| Formula | Symmetry | Case | Functional | Remark | Magnetic moment [μB per atom] |
|---|---|---|---|---|---|
| AgNi | P4/mmm | - | DFT-r2SCAN | - | 0.20 |
| Co2NiAg3 | P3m1 | - | DFT-PBEsol | - | 0.66 |
| CuNpOP | P4/nmm | +2.4% uniaxial strain parallel to [001] | SCAN+rVV10 | - | 0.76 |
| Al4Co2Fe | I4/mmm | - | DFT-HSE06 | doubtful | 0.03 |
| RuPt6Ni | P4/mmm | - | DFT-PBEsol | - | 0.10 |
| Co2Cu4Pt | P1 | - | DFT-PBEsol | - | 0.49 |
| Fe2PdTe4 | C2/m | two-up, two-down spin sequence | LDA (VWN) | - | 0.00 |
| LaMnO6Sb | P312 | - | DFT-HSE06 | - | 0.33 |